Calculated properties

formula; space group; case; functional; remark; energy of formation [eV per atom]
Tl2GeF6; Fm-3m; -; DFT (r2SCAN); -; -2.46
intermetallic HfNbAg; P4/nmm; -; MACE-MPA-0 (machine-learned potential); -; -0.09
Sr2Cu3S3O2; Imm2; -; MACE-MPA-0 (machine-learned potential); -; -1.04
Co5InRhNi; Pm; -; SOGGA; doubtful: it includes the strain energy of another functional's geometry; 0.13
intermetallic Y₆In₅Ga; Cmmm; -; PET-OMat-S (machine-learned potential); -; -0.52
intermetallic YCuZn; P6̄2m; -; DFT (PBEsol); -; -0.34
MoW2ZrS6Te2; Imm2; -; r2SCAN+D3(BJ); -; -0.89
La4Po3Te; Pm-3m; -; PET-MAD-S 1.6 (machine-learned potential); -; -1.58
WMo₃Se₄Te₄; Cm; 2D slab, 1 layer; r2SCAN+D3(BJ)-ATM; -; -0.39
ZrTiNi₂Ge₂ (zirconium titanium nickel germanide); R3m; -; DFT (PBEsol); -; -0.78
Li₂ZnSiSeSTe₂; P1; -; WC; -; -0.67
Sc₈Sn₃GeSe₄; R3̄m; -; DFT (PBEsol); -; -1.16